formula  symmetry  system  theory  remark  result
Ag₂PbI₄  C2/m, monoclinic  -  LAK  -  calculated bandgap energy 2.72 eV
BaSiP2O8  C2/m  at 3 GPa  DD-r²SCANH  -  calculated bandgap energy 9.70 eV
ZnSeSC₂O₆F₆  R3, rhombohedral  -  DFT-LDA  doubtful: it includes the strain energy of another functional's geometry  heat of formation -1.51 eV per atom
BaSrSeSO₈  P3m1, trigonal  -0.5% biaxial strain in the (10-10) plane  DFT (PBEsol)  -  calculated E_g^dir 4.096 eV
TiIn  P4/mmm, tetragonal  on the lattice of TiAl  r2SCAN meta-GGA  -  average nearest-neighbor distance ⟨d_NN⟩ 2.810 Å; In-site bond length averaged over the 12 nearest neighbours 2.832 Å
NaMg₂AlSe₄  I4̄2m, tetragonal  -  DFT (PBEsol)  -  direction-averaged n(0) 2.182; refractive index difference n_e − n_o 0.021
MgScCuPt  P4mm  -  DFT-LDA  -  heat of formation -0.63 eV per atom
K₃InI₄  I4/mmm, tetragonal  +3% uniaxial strain along [100], other dimensions held  SevenNet-0 (machine-learned potential)  -  strain energy per atom 3.001 meV atom⁻¹; tension-positive uniaxial stress 0.649 GPa
Au₂CrO₂  P3̄m1, trigonal  +0.5% biaxial strain in the (0001) plane  HSE06 hybrid DFT  without LO-TO splitting  top zone-centre optical mode 599 1/cm
nisbite (NiSb₂)  -  -  PET-OMAD-S (machine-learned potential)  without LO-TO splitting  top zone-centre optical mode 242 1/cm
HfFeIrZn  F4̄3m, cubic  -  MACE-MPA-0 (machine-learned potential)  -  polycrystalline P-wave velocity 4.333 km/s; transverse wave speed c_T in a polycrystalline solid 2.182 km/s; θ_D from elastic constants 295.0 K
NiAuIn2  P-3m1  -  PET-OMat-S (machine-learned potential)  -  mean atomic volume 20.4 A^3/atom